compound; system; theory; remark; result
MoO2F2* dissociation to MoOF2* + O* on F/Mo(110) with 10.7 F atoms/nm²; slab area 1.12 × 10⁻¹⁴ cm² per cell; RPBE//rev-vdW-DF2; "the layer has a lower arrangement that the search missed; the layer rearranges into a higher form than its reference, and a lower one may exist; only an estimate, as no saddle converged"; Ea,app (from the gas-phase reactant) -1.18 eV
the reaction Ir(Me-amd)(CO)2* → Ir(CH3NC(CH3)NCH2)(CO)2* + H* on Ir(111) precovered with 11.2 Al per nm²; 1.61 nm² cell, Me-amd: N,N'-dimethylacetamidinate; rev-vdW-DF2; "this method missed its lab check on clean surfaces' barriers; the barrier may be far too high, as the path may not begin at the reactant's lowest pose; the search may have missed a lower arrangement of the layer; only an estimate, as no saddle converged"; Ea,app (from the gas-phase reactant) -2.63 eV
reaction H2O2* → 2 OH* on Rh(111) precovered with 1.9 (MeCp) per nm²; slab area 1.57 × 10⁻¹⁴ cm² per cell; RPBE//rev-vdW-DF2; "any barrier to entering the layer is left out; the top lies below the separated reactants or products"; Ea,app (from the gas-phase reactant) -0.04 eV
reaction Ru(cymene)(chd)* → Ru(cyclo[C(CH(CH2)(CH3))CHCHC(CH3)CHCH])(chd)* + H* on Ru(10-15) precovered with 11.8 H per nm²; 1.69 nm² cell, chd: 1,3-cyclohexadiene, cymene: p-cymene; optB88-vdW//rev-vdW-DF2; "the same calculation in rev-vdW-DF2 missed its lab check on clean surfaces' barriers; the barrier may be far too high, as the path may not begin at the reactant's lowest pose"; "Ea,app (from the gas-phase reactant) -1.98 eV; difference in gas-referenced transition-state energy between the covered and clean surfaces (covered − clean) 2.73 eV"